Computed values

Al2CaSi2 (space group P-3m1)
functional: r2SCAN+rVV10
Vzz(Al): 0.39 10²¹ V/m²
Al quadrupolar asymmetry parameter ηQ: 0.00
max. ν_NQR(²⁷Al): 0.41 MHz
NQCC of ²⁷Al: 1.37 MHz

CaAu2Al (space group P63/mmc)
functional: r2SCAN+rVV10
Vzz(Al): 3.41 10²¹ V/m²
Al quadrupolar asymmetry parameter ηQ: 0.00
max. ν_NQR(²⁷Al): 3.62 MHz

K2GaAlSi2 (space group P-6m2)
functional: r2SCAN+rVV10
Vzz(Al): 5.51 10²¹ V/m²
Al quadrupolar asymmetry parameter ηQ: 0.00
max. ν_NQR(²⁷Al): 5.86 MHz
NQCC of ²⁷Al: 19.55 MHz

Al2Lu (space group P6/mmm), element: Al
functional: r2SCAN+rVV10
Vzz(Al): 1.78 10²¹ V/m²
Al quadrupolar asymmetry parameter ηQ: 0.00
NQCC of ²⁷Al: 6.30 MHz
max. ν_NQR(²⁷Al): 1.89 MHz

La3Al11 (space group Immm)
functional: r2SCAN+rVV10
Vzz(Al): -1.87 10²¹ V/m²
Al quadrupolar asymmetry parameter ηQ: 0.86
max. ν_NQR(²⁷Al): 1.79 MHz